{"formula": "SiCl3", "sg": "R-3", "case": "-0.8% equibiaxial strain in (0001)", "xc": "HSE06+D3", "cell length a [Å]": 6.363, "c-axis lattice parameter [Å]": 21.28, "mass per unit volume [g/cc]": 1.795, "average nearest-neighbor distance ⟨d_NN⟩ [Å]": 2.027, "shortest bond length from Cl to its first coordination sphere [Å]": 2.027, "longest center-to-vertex distance in the Cl coordination polyhedron [Å]": 2.027}
{"formula": "Ta2Se3", "sg": "P21/m", "case": "+0.75% equibiaxial strain in (100)", "xc": "AM05", "electronic density of states near the Fermi level (within about 0.2 eV) [states/eV per atom]": 0.451}
{"formula": "Ca2SnO4", "sg": "Fddd", "xc": "AM05", "remark": "doubtful: it includes the strain energy of another functional's geometry", "ΔH_f [eV/atom]": -2.32}
{"formula": "Au6Sn5", "sg": "C2/c", "xc": "HSE06", "electronic density of states near the Fermi level (within about 0.4 eV) [states/eV per atom]": 0.319}
{"formula": "Sc4IrNi2Zn", "sg": "R-3m", "case": "uniaxial strain ∥ [1-100]: -1.5%", "xc": "MACE-MPA-0 (machine-learned potential)", "mean atomic volume [A^3/atom]": 16.8}
{"formula": "Hf4BN3", "sg": "Pm-3m", "xc": "revTPSS", "mean atomic volume [A^3/atom]": 12.0}
{"formula": "MgMn2O4", "sg": "R3m", "xc": "SCAN+rVV10", "remark": "not the ground state", "net magnetization [μB/atom]": 1.14, "experimental value": "MgMn2O4 (phase not stated): saturation moment per atom = 0.029 μB (4.2 K, approximate)"}
{"formula": "Al4SnGeTe2", "sg": "I-4", "xc": "HSE06", "computed band gap [eV]": 1.53}
{"formula": "LaYScAlO6", "sg": "R3", "case": "-0.8% equibiaxial strain in (0001)", "xc": "PBEsol", "cell length a [Å]": 5.465, "c-axis lattice parameter [Å]": 13.36, "mass per unit volume [g/cc]": 5.706, "average nearest-neighbor distance ⟨d_NN⟩ [Å]": 1.997, "shortest bond length from Al to its first coordination sphere [Å]": 1.897, "longest center-to-vertex distance in the Al coordination polyhedron [Å]": 1.917}
{"formula": "C3H6CrN2O6", "sg": "P21/m", "case": "under an applied pressure of 2 GPa", "xc": "r2SCAN+rVV10", "mean atomic volume [A^3/atom]": 9.0}
{"formula": "C2N4O4S3", "sg": "C2/c", "case": "under an applied pressure of 3 GPa", "xc": "r2SCAN+D3(BJ)", "average electron effective mass [mₑ]": 2.45}
{"formula": "LaAu2O4", "sg": "I41/a", "xc": "PBEsol", "computed band gap [eV]": 0.00}